{"compound": "HfLaP₂", "space_group": "R-3m, #166", "method": "hybrid DFT (HSE06)", "density of electronic states g(E) within roughly 0.4 eV on either side of the Fermi level [states/eV per atom]": 0.284}
{"compound": "RhTi₃Hf₂", "space_group": "R-3m, #166", "method": "hybrid DFT (HSE06)", "density of electronic states g(E) within roughly 0.4 eV on either side of the Fermi level [states/eV per atom]": 0.985}
{"compound": "Ga₆Ti₁₀C", "space_group": "P-31m, #162", "method": "HISS", "density of electronic states g(E) within roughly 0.4 eV on either side of the Fermi level [states/eV per atom]": 0.561}
{"compound": "W₃NbS₆Se₂", "space_group": "P3m1, #156", "system": "neutral W vacancy (site 3 of 3), 48 atoms per supercell", "method": "rVV10", "density of electronic states g(E) within roughly 0.4 eV on either side of the Fermi level [states/eV per atom]": 0.378}
{"compound": "ordered Hf₀.₅Ti₁.₅Al", "space_group": "P-3m1, #164", "system": "Ga atom occupying an Al lattice site, 1 out of 12", "method": "optPBE-vdW", "density of electronic states g(E) within roughly 0.4 eV on either side of the Fermi level [states/eV per atom]": 1.024}
{"compound": "SnAlV₆", "space_group": "Pm-3, #200", "system": "neutral Al vacancy, 32 atoms per supercell", "method": "hybrid DFT (HSE06)", "density of electronic states g(E) within roughly 0.4 eV on either side of the Fermi level [states/eV per atom]": 0.787}
{"compound": "CoRuTa", "space_group": "P6₃/mmc, #194", "method": "HSEsol", "density of electronic states g(E) within roughly 0.4 eV on either side of the Fermi level [states/eV per atom]": 0.387}
{"compound": "LaCuPdSb2", "space_group": "P4/nmm", "system": "neutral Sb vacancy (4-fold site), 40-atom cell", "method": "optB88-vdW", "density of electronic states g(E) within roughly 0.4 eV on either side of the Fermi level [states/eV per atom]": 0.398}
{"compound": "RhPtAl2", "space_group": "Cmmm", "system": "neutral Rh-on-Pt antisite, 32-atom cell", "method": "DFT (r2SCAN)", "density of electronic states g(E) within roughly 0.4 eV on either side of the Fermi level [states/eV per atom]": 0.293}
{"compound": "ScMg₄Ca₃", "space_group": "P4/mmm, #123", "system": "Eu atom occupying a Ca lattice site (next to 5 Ca, 8 Mg and 1 Sc), 1 out of 12", "method": "DFT (r2SCAN)", "density of electronic states g(E) within roughly 0.4 eV on either side of the Fermi level [states/eV per atom]": 0.911, "spin polarisation of the electronic states near the Fermi level [%]": 12.06, "total spin moment per cell [μ_B]": 6.848, "maximum local spin moment [μ_B]": 6.615}
{"compound": "ordered Ru₈Si₀.₅Ge₀.₅", "space_group": "C2/m, #12", "method": "DFT (r2SCAN)", "density of electronic states g(E) within roughly 0.4 eV on either side of the Fermi level [states/eV per atom]": 0.896, "mixing enthalpy with respect to I4/mmm Ru₈Ge and I4/mmm Ru₈Si [meV atom⁻¹]": 0.482}
{"compound": "Al₈HfSc₃", "space_group": "R3m, #160", "system": "Y atom occupying a Sc lattice site (next to 12 Al, 1 Hf and 3 Sc), 1 out of 12", "method": "WC", "density of electronic states g(E) within roughly 0.4 eV on either side of the Fermi level [states/eV per atom]": 0.498}
{"compound": "Pt₂V₂SSe₇", "space_group": "Pm, #6", "method": "BEEF-vdW", "density of electronic states g(E) within roughly 0.4 eV on either side of the Fermi level [states/eV per atom]": 0.414, "spin polarisation of the electronic states near the Fermi level [%]": 55.27, "maximum local spin moment [μ_B]": 1.141}
{"compound": "SnTa₂HfSe₈", "space_group": "P2/m, #10", "system": "neutral Ta vacancy, 36 atoms per supercell", "method": "optB88-vdW", "density of electronic states g(E) within roughly 0.4 eV on either side of the Fermi level [states/eV per atom]": 0.264}
{"compound": "InCu₂Zr₅", "space_group": "I4/mmm, #139", "method": "DFT-PBEsol", "density of electronic states g(E) within roughly 0.4 eV on either side of the Fermi level [states/eV per atom]": 0.901}
{"compound": "Zn₃PtCa₃", "space_group": "P-1, #2", "system": "Hg atom occupying a Zn lattice site (9-fold site), 1 out of 12", "method": "DFT (r2SCAN)", "density of electronic states g(E) within roughly 0.4 eV on either side of the Fermi level [states/eV per atom]": 0.564}
{"compound": "GaCuPd₆", "space_group": "P4/mmm, #123", "system": "neutral N interstitial defect, 32 atoms per supercell", "method": "WC", "remark": "doubtful: the cells may differ in a second way, such as a distortion that only some of them made, so their differences needn't come from the stated change", "density of electronic states g(E) within roughly 0.4 eV on either side of the Fermi level [states/eV per atom]": 0.856}
{"compound": "InHf₂", "space_group": "P2₁/m, #11", "method": "DFT (r2SCAN)", "density of electronic states g(E) within roughly 0.4 eV on either side of the Fermi level [states/eV per atom]": 0.696, "Voigt–Reuss–Hill shear modulus [GPa]": 53.26, "isotropic Young's modulus in the Voigt–Reuss–Hill (VRH) scheme [GPa]": 137.6, "Hill-averaged Poisson ratio": 0.292, "polycrystalline longitudinal sound velocity [km/s]": 3.882, "transverse elastic wave velocity in the polycrystal [km/s]": 2.105}
{"compound": "Sr2Cu3NiAs4", "space_group": "P-4m2", "system": "neutral Ni-on-Cu antisite (4-fold site), 30-atom cell", "method": "DFT-PBEsol", "density of electronic states g(E) within roughly 0.4 eV on either side of the Fermi level [states/eV per atom]": 0.442}
{"compound": "ZrHfCN", "space_group": "I-4m2, #119", "system": "neutral Hf vacancy (next to 4 C and 2 N), 32 atoms per supercell", "method": "hybrid DFT (HSE06)", "density of electronic states g(E) within roughly 0.4 eV on either side of the Fermi level [states/eV per atom]": 0.179}
{"compound": "Sn₆Co₄Ca", "space_group": "I-42m, #121", "method": "BLYP", "density of electronic states g(E) within roughly 0.4 eV on either side of the Fermi level [states/eV per atom]": 0.482}
{"compound": "Rh₂Co₂TiMg₃", "space_group": "P-4m2, #115", "method": "MVS", "density of electronic states g(E) within roughly 0.4 eV on either side of the Fermi level [states/eV per atom]": 0.851}
{"compound": "GaCu₃Ca₂", "space_group": "P6₃/mmc, #194", "method": "DFT-PBEsol", "density of electronic states g(E) within roughly 0.4 eV on either side of the Fermi level [states/eV per atom]": 0.464, "Voigt–Reuss–Hill shear modulus [GPa]": 35.30, "isotropic Young's modulus in the Voigt–Reuss–Hill (VRH) scheme [GPa]": 91.04, "stiffness matrix element C11 [GPa]": 120.0, "stiffness matrix element C12 [GPa]": 48.65, "stiffness matrix element C13 [GPa]": 45.23}
{"compound": "YIr3B2", "space_group": "P6/mmm", "method": "rSCAN", "density of electronic states g(E) within roughly 0.4 eV on either side of the Fermi level [states/eV per atom]": 0.325}
{"compound": "Ca3Pd2Ag", "space_group": "P4/mmm", "system": "neutral Ca vacancy (13-fold site), 24-atom cell", "method": "hybrid DFT (HSE06)", "density of electronic states g(E) within roughly 0.4 eV on either side of the Fermi level [states/eV per atom]": 0.324}
{"compound": "ordered Ge₀.₁₂₅Si₀.₈₇₅", "space_group": "R-3m, #166", "system": "Sb atom occupying a Ge lattice site, in-plane biaxial strain of +0.8%, (0001) orientation (pseudocubic {111}), 1-in-4 substitution", "method": "PBEsol+D3(BJ)", "density of electronic states g(E) within roughly 0.4 eV on either side of the Fermi level [states/eV per atom]": 0.451}
{"compound": "Nb₂ZrHfSi₂", "space_group": "I4mm, #107", "system": "Bi atom occupying a Si lattice site (next to 4 Hf, 4 Nb and 1 Zr), 1 out of 10", "method": "hybrid DFT (HSE06)", "density of electronic states g(E) within roughly 0.4 eV on either side of the Fermi level [states/eV per atom]": 0.356}
{"compound": "Al₃ZnY₂", "space_group": "Fmmm, #69", "system": "neutral Y vacancy (next to 8 Al, 2 Y and 4 Zn), 36 atoms per supercell", "method": "hybrid DFT (HSE06)", "density of electronic states g(E) within roughly 0.4 eV on either side of the Fermi level [states/eV per atom]": 0.386}
{"compound": "Ti4SiGeW2C8", "space_group": "Cm", "method": "DFT-PBEsol", "density of electronic states g(E) within roughly 0.4 eV on either side of the Fermi level [states/eV per atom]": 0.310, "highest Γ-point phonon frequency of the simulation cell [1/cm]": 737.5, "mixing enthalpy with respect to P3m1 Ti₂SiWC₄ and P3m1 Ti₂GeWC₄ [meV atom⁻¹]": -1.376}
{"compound": "Ta2Co", "space_group": "I4/mcm", "system": "In substituting for Ta, 1 in 16", "method": "DFT (r2SCAN)", "density of electronic states g(E) within roughly 0.4 eV on either side of the Fermi level [states/eV per atom]": 0.889}
{"compound": "CoSi4", "space_group": "P3121", "method": "DFT (LDA)", "remark": "doubtful: the average over energy may be far from the value at the Fermi level itself, and can even change the other way", "density of electronic states g(E) within roughly 0.4 eV on either side of the Fermi level [states/eV per atom]": 0.234}
{"compound": "NiPt7Sn8", "space_group": "P-3m1", "method": "DFT-PBEsol", "remark": "doubtful", "density of electronic states g(E) within roughly 0.4 eV on either side of the Fermi level [states/eV per atom]": 0.354}